Computed values

Task: estimate the r²SCAN+rVV10 result for an unsupported 3-cation-layer ZrO2 (-101) slab cleaved from the monoclinic P21/c phase (without adsorbed species) (remark: this method missed its lab check; the film left that phase as it relaxed, and what it became depends on the search).
Answer: interlayer relaxation between cation layers 1 and 2 relative to the bulk (numbered from the surface, averaged over both faces) -14.9 %